At the r2SCAN on HSE06 geometries level, a defect pair of a silicon interstitial and a substitutional boron dopant (Si<sub>i</sub>–B<sub>Si</sub>) in Si-I (charge 0, spin 1/2, about Cs symmetry, nucleus: Si with 4 Si at 2.32 to 2.35 Å, 6.67 Å from the atom with the most spin) (remark: this charge is never the stable one) shows an integrated spin magnetization in the atom's Voronoi volume of 0.020 electrons.